Calculated properties

## PtSn3S8 in R-3m, #166
PBEsol results
remark: doubtful
static k value: 13.2

## LaCo3Pd2 in Cmmm, #65, -1% uniaxial strain parallel to [010]
r2SCAN results
distance from cobalt to the furthest atom in its first coordination sphere: 2.653 Å
mean ε_trans: 0.415 %

## KAlTe2 in C2, #5
PBEsol results
remark: without LO-TO splitting
ω_max(Γ): 365 cm-1

## CoHgC4N4Se3S in P1, #1, same cell size and shape as CdHgC4N4Se3S
r2SCAN results
lowest ω_opt(Γ) (< 0 if imaginary): 35.57 cm-1

## AgScGeO4 in I-4, #82
WC results
heat of formation: -1.90 eV/atom

## Sb4AlNAs4 in I-4, #82, -1% uniaxial strain parallel to [110]
r2SCAN results
unit-cell edge length c: 7.295 Å
theoretical density: 5.536 g/cm³
mean nearest-neighbour distance: 2.347 Å
d_min(As–first shell): 2.448 Å
distance from arsenic to the furthest atom in its first coordination sphere: 2.687 Å
mean ε_trans: 0.274 %

## TaCu in P-6m2, #187
MACE-MPA-0 (machine-learned potential) results
volume per atom: 15.2 Å³/atom

## CsAlSeS in Ama2
MS2 results
volume per atom: 36.5 Å³/atom

## Ge3Si2C in P3m1
GFN1-xTB (tight binding) results
single-crystal elastic constant C33: 165.9 GPa
single-crystal elastic constant C44: 31.03 GPa
Poisson's ratio (Hill): 0.402
Vickers hardness (empirical model): 2.720 GPa
longitudinal wave speed c_L in a polycrystal: 5.248 km s⁻¹
aggregate shear-wave velocity V_S: 2.127 km s⁻¹

## In4NAs3 in Amm2, #38
SevenNet-0 (machine-learned potential) results
volume per atom: 26.2 Å³/atom

## Sc3NiAl3Si2 in P-62m, #189
MACE-MPA-0 (machine-learned potential) results
single-crystal elastic constant C44: 93.23 GPa
Poisson's ratio (Hill): 0.220
longitudinal wave speed c_L in a polycrystal: 7.256 km s⁻¹
aggregate shear-wave velocity V_S: 4.349 km s⁻¹
Θ_D (elastic): 563.5 K

## Rh2In2Sn in P-3m1, #164, (0001) in-plane biaxial strain of +3%
mBEEF results
volume per atom: 19.7 Å³/atom